First-principles data

Formula & Space group & Case & Theory & Remark & Result \\
\hline
monoclinic Se4TiZr & No. 10 & - & DFT-LDA & - & average DOS within approximately ±0.2 eV of the Fermi level 0.231 states/eV per atom \\
tetragonal CaFeMnP2 (100) & No. 119 & 5.7 Å thick film & GGA-PBE & doubtful & average DOS within approximately ±0.2 eV of the Fermi level 1.292 states/eV per atom \\
orthorhombic GeNi2Si & No. 25 & - & DFT-LDA & - & average DOS within approximately ±0.2 eV of the Fermi level 0.291 states/eV per atom; ⟨v_F⟩ 6.051 10⁵ m/s; Hill shear modulus 47.74 GPa; Young's modulus (Voigt–Reuss–Hill average) 131.8 GPa; Poisson's ratio (Voigt–Reuss–Hill average) 0.381; longitudinal wave velocity of the polycrystalline aggregate 5.652 km s⁻¹ \\
orthorhombic GeIr (010) & No. 62 & 7.1 Å thick film & r²SCAN+SOC & - & average DOS within approximately ±0.2 eV of the Fermi level 0.504 states/eV per atom \\
omega-phase titanium (11-20) & - & 6.8 Å thick film & GGA-PBE & - & average DOS within approximately ±0.2 eV of the Fermi level 1.822 states/eV per atom \\
tetragonal C2TiV (110) & No. 123 & 10.5 Å thick film & r²SCAN & - & average DOS within approximately ±0.2 eV of the Fermi level 0.445 states/eV per atom \\
orthorhombic PtSi & Pnma & (100) surface, 11.1 Å film & PW91 & - & average DOS within approximately ±0.2 eV of the Fermi level 0.296 states/eV per atom \\
monoclinic Co3Ni2Si10 (100) & No. 12 & 11.0 Å thick film & r²SCAN & - & average DOS within approximately ±0.2 eV of the Fermi level 0.346 states/eV per atom \\
B2 CoFe (110) & No. 221 & 6.0 Å thick film & GGA-PBEsol & - & average DOS within approximately ±0.2 eV of the Fermi level 0.829 states/eV per atom; degree of spin polarisation around E_F -55.05 %; highest spin moment of any atom 2.806 μB \\
bcc molybdenum (111) & - & 6.3 Å thick film & BLYP & - & average DOS within approximately ±0.2 eV of the Fermi level 1.087 states/eV per atom \\
tetragonal AuCo (110) & No. 123 & 9.8 Å thick film & WC & - & average DOS within approximately ±0.2 eV of the Fermi level 1.429 states/eV per atom; degree of spin polarisation around E_F -79.12 %; highest spin moment of any atom 1.909 μB \\
indium & - & (110) film, thickness ≈ 13 Å, Ta substituted for the outermost In & DFT-LDA & - & average DOS within approximately ±0.2 eV of the Fermi level 1.680 states/eV per atom \\
FeB-type titanium monosilicide (001) & - & 7.5 Å thick film & GGA-PBE & - & average DOS within approximately ±0.2 eV of the Fermi level 1.078 states/eV per atom \\
B20-type manganese monogermanide (001) & - & 7.0 Å thick film & GGA-PBEsol & doubtful & average DOS within approximately ±0.2 eV of the Fermi level 0.753 states/eV per atom \\
rhombohedral ReSTe & No. 160 & sheet, 1 layer thick & GGA-PBEsol & - & average DOS within approximately ±0.2 eV of the Fermi level 0.749 states/eV per atom \\
VReSi4 & - & (100) film, about 8 Å thick ({001} on the underlying tetragonal axes), with Sn for the outermost Si & GGA-PBEsol & - & average DOS within approximately ±0.2 eV of the Fermi level 0.667 states/eV per atom \\